With r2SCAN, we obtain for CoIn$_2$ [Fddd] a crystal density of 8.64 g/cm³, an energy above the convex hull of competing phases of 55 meV per atom, an E$_{coh}$ of 3.13 eV/atom and a DOS(E$_F$) of 0.50 per eV per atom. Experimentally, it has a density of 8.68 g/cm³ (CuMg2 type).

Calculations on GeSi$_2$Se$_6$ [I$\bar{4}$2d] with r²SCAN+rVV10 yield a crystal density of 4.27 g/cm³, an energy above the convex hull of competing phases of 1 meV per atom and an E$_{coh}$ of 3.76 eV/atom.

Calculations on AlSnAsO4 [Pnma] with r²SCAN+rVV10 yield a crystal density of 5.22 g/cm³, an energy above the convex hull of competing phases of 117 meV per atom and an E$_{coh}$ of 5.17 eV/atom.

With r2SCAN, we obtain for TaCr$_2$C$_2$P [P6$_3$/mmc] a crystal density of 8.40 g/cm³, an E$_{coh}$ of 5.99 eV/atom and a DOS(E$_F$) of 0.43 per eV per atom.

Calculations on TiSbTe4 [C2/m] with r²SCAN+rVV10 yield a crystal density of 5.95 g/cm³, an energy above the convex hull of competing phases of 62 meV per atom, an E$_{coh}$ of 3.36 eV/atom and a DOS(E$_F$) of 0.14 per eV per atom.

Calculations on InSn$_2$Te [P$\bar{3}$m1] with r²SCAN+rVV10 yield a crystal density of 5.58 g/cm³, an energy above the convex hull of competing phases of 19 meV per atom, an E$_{coh}$ of 3.22 eV/atom and a DOS(E$_F$) of 0.00 per eV per atom.

With r²SCAN+rVV10, we obtain for La$_3$MoS$_6$ [P2/m] a crystal density of 4.95 g/cm³, an energy above the convex hull of competing phases of 195 meV per atom and an E$_{coh}$ of 5.65 eV/atom.

Calculations on BiScTe$_3$ [P2/c] with r²SCAN+rVV10 yield a crystal density of 6.44 g/cm³ and an E$_{coh}$ of 3.68 eV/atom.

With r²SCAN+rVV10, we obtain for Au$_2$O [P4/nmm] (non-spin-polarized) a crystal density of 13.75 g/cm³, an E$_{coh}$ of 3.22 eV/atom and a DOS(E$_F$) of 0.173 per eV per atom.

With r2SCAN, we obtain for Ba$_3$ZrO$_5$ [Pnma] a crystal density of 5.63 g/cm³, an energy above the convex hull of competing phases of 119 meV per atom and an E$_{coh}$ of 6.01 eV/atom.

Calculations on Nb$_2$MoO$_6$ [P$\bar{1}$] with r2SCAN yield a crystal density of 6.38 g/cm³, an energy above the convex hull of competing phases of 119 meV per atom and an E$_{coh}$ of 6.43 eV/atom.

With r2SCAN, we obtain for Au$_2$TiSi [Cmcm] a crystal density of 12.08 g/cm³, an energy above the convex hull of competing phases of 30 meV per atom, an E$_{coh}$ of 4.42 eV/atom and a DOS(E$_F$) of 0.39 per eV per atom.

Calculations on Li$_3$Mn$_4$CuP$_4$ [P$\bar{4}$2m] with r2SCAN yield a crystal density of 3.77 g/cm³, an energy above the convex hull of competing phases of 14 meV per atom and an E$_{coh}$ of 3.58 eV/atom.

With r2SCAN, we obtain for KNbSe$_2$ [P6$_3$/mmc] a crystal density of 5.26 g/cm³, an energy above the convex hull of competing phases of 31 meV per atom and an E$_{coh}$ of 4.26 eV/atom.

With r2SCAN, we obtain for SrZrSi [Cmcm] a crystal density of 4.00 g/cm³, an energy above the convex hull of competing phases of 256 meV per atom, an E$_{coh}$ of 4.47 eV/atom and a DOS(E$_F$) of 0.67 per eV per atom.

With r²SCAN+rVV10, we obtain for Ga$_2$C$_2$ON$_4$ [P1] a crystal density of 2.99 g/cm³, an energy above the convex hull of competing phases of 97 meV per atom, an E$_{coh}$ of 5.36 eV/atom and a DOS(E$_F$) of 0.01 per eV per atom.

Calculations on MgSiO$_2$(TeO$_3$) [C2/c] with r²SCAN+rVV10 yield a crystal density of 4.27 g/cm³, an energy above the convex hull of competing phases of 22 meV per atom and an E$_{coh}$ of 5.28 eV/atom.

With r²SCAN+rVV10, we obtain for NiHfS$_3$ [P$\bar{3}$1c] a crystal density of 5.93 g/cm³, an energy above the convex hull of competing phases of 64 meV per atom and an E$_{coh}$ of 5.39 eV/atom.

With r²SCAN+rVV10, we obtain for Ag$_2$TeO$_2$ [P2$_1$] a crystal density of 7.87 g/cm³, an energy above the convex hull of competing phases of 54 meV per atom, an E$_{coh}$ of 3.53 eV/atom and a DOS(E$_F$) of 0.13 per eV per atom.

Calculations on La$_4$AsO$_2$ [P3] with r²SCAN+rVV10 yield a crystal density of 6.51 g/cm³, an energy above the convex hull of competing phases of 94 meV per atom, an E$_{coh}$ of 5.89 eV/atom and a DOS(E$_F$) of 0.42 per eV per atom.

Calculations on Mg2ZrCr [P4/nmm] with r2SCAN yield a crystal density of 3.93 g/cm³, an E$_{coh}$ of 3.13 eV/atom and a DOS(E$_F$) of 0.337 per eV per atom.

With r2SCAN, we obtain for InMo$_2$N$_3$ [P6$_3$/mmc] a crystal density of 8.17 g/cm³, an energy above the convex hull of competing phases of 0 meV per atom, an E$_{coh}$ of 5.13 eV/atom and a DOS(E$_F$) of 0.18 per eV per atom.

With r2SCAN, we obtain for YFeScCrN$_4$ [Cmc2$_1$] a crystal density of 5.51 g/cm³, an energy above the convex hull of competing phases of 120 meV per atom and an E$_{coh}$ of 5.61 eV/atom.

Calculations on Ag$_2$S$_2$O$_5$ [Cm] with r²SCAN+rVV10 yield a crystal density of 4.56 g/cm³, an energy above the convex hull of competing phases of 61 meV per atom and an E$_{coh}$ of 3.90 eV/atom.